Simulation summary

Crystal & System & Method & Remark & Result \\
\hline
O vacancy complexed with 2 F near the Al2O3/As-terminated GaAs(001) heterointerface & 1.8 Å deep in a-Al2O3 from interface 1 (top As-terminated (001) surface of GaAs) & HISS & one site in one model; shallow levels aren't counted & stable charge state q for EF anywhere in the GaAs band gap 0.00 e \\
atomic Cl surface species on the Al-terminated (100) face of NiAl & - & rev-vdW-DF2 & - & shortest Cl–Al bond length between adsorbate and surface 2.40 angstrom \\
CH3O on O/Ru(10-15) at an O precoverage of 8.9 atoms/nm² & cell cross-section 1.35 nm^2 & optB88-vdW//rev-vdW-DF2 & the same calculation in rev-vdW-DF2 missed its lab check on clean surfaces; the layer rearranges into a higher form than its reference, and a lower one may exist; the search may have missed a lower arrangement of the layer & E_form (ref. CH4(g), H2O(g), H2(g)) 0.45 eV; adsorption energy relative to that on the clean surface (positive = destabilized) 0.57 eV \\
gaseous GaCl3(thf) & name: trichloro(tetrahydrofuran)gallium & G0W0@ωB97X-D3(BJ)//ωB97X-D3(BJ) & - & binding energy of occupied level 1 counted down from the HOMO, degenerate levels counted once 11.1 eV \\